We ran r2SCAN on tetragonal CaFeNiP<sub>2</sub> (I-4m2) and found that its volume is 14.8 A^3/atom.

We ran r2SCAN on tetragonal Rh<sub>4</sub>PdIn<sub>5</sub> (P4/mmm) (remark: metallic, and in good metals electrons carry most of the heat) and found that its B/G is 3.19, its longitudinal elastic wave velocity (v<sub>l</sub>) is 4.61 km s⁻¹, its transverse sound velocity is 2.17 km s⁻¹, its average sound velocity is 2.44 km s⁻¹, its characteristic Debye temperature Θ is 284 K and its minimum lattice thermal conductivity is 0.76 W/(m·K).

When monoclinic EuSb2F12 (C2) is calculated with r2SCAN+rVV10, the density of states at the Fermi energy is 0.18 per eV per atom.

We ran r2SCAN+rVV10 on C8H10N6O5 (P21) and found that its formation enthalpy is -0.20 eV per atom.

When TiMo2 (I4/mmm) is calculated with r2SCAN, the 3d-projected local density of states at the Fermi level per eV per titanium atom is 0.79 and the 4d-projected local density of states at the Fermi level per eV per molybdenum atom is 0.46.

We ran r2SCAN + SOC on monoclinic Sr<sub>2</sub>ScTaO<sub>6</sub> (C2/m) and found that its valence-band spin splitting Δ<sub>v</sub> is 0.00 meV, its valence-band linear Rashba/Dresselhaus spin-splitting coefficient is 0.00 eV Å, its conduction-band split-off energy is 0.24 eV, its conduction band spin-splitting energy is 0.00 meV and its SOC-induced spin-splitting parameter α (conduction band) is 0.00 eV Å.

We ran r2SCAN on tetragonal FeAuAl<sub>2</sub> (P4/mmm) and found that its density of states at the Fermi energy is 0.40 per eV per atom.

When Na5ClF4 (C2/m) is calculated with r2SCAN, the hull distance is 58 meV atom⁻¹, the cohesive energy is 3.74 eV per atom and the crystal density is 2.62 g/cm3.

When YCoPd2Ga4 (R-3m) is calculated with r2SCAN, the shear modulus is 43.9 GPa, the elastic modulus (E) is 117 GPa, the Poisson's ratio (μ) is 0.33, the crystal density is 8.10 g/cm3, the inverse volume compressibility is 110 GPa and the universal anisotropy is 2.0.

We ran r2SCAN on tetragonal Fe<sub>4</sub>Pd<sub>5</sub>Au (P4/mmm) and found that its optical absorption per unit volume of a small spherical particle in water between 400 and 700 nm is 16 μm²/μm³ and its optical absorption per unit volume of a small spherical particle in water between 700 and 1350 nm is 4.9 μm²/μm³.

We ran r2SCAN on rhombohedral La<sub>2</sub>Ni<sub>16</sub>Cu (R3m) and found that its Ni–Cu nearest-neighbor distance is 2.36 Å, its closest Ni–Ni contact distance is 2.36 Å, its La–Ni nearest-neighbor distance is 2.94 Å and its La–Cu nearest-neighbor distance is 2.97 Å.

When K2TaBr2Cl4 (C2/m) is calculated with r2SCAN+rVV10, the Ta–Cl nearest-neighbor distance is 2.40 Å, the Ta–Br nearest-neighbor distance is 2.59 Å and the K–Cl nearest-neighbor distance is 3.31 Å.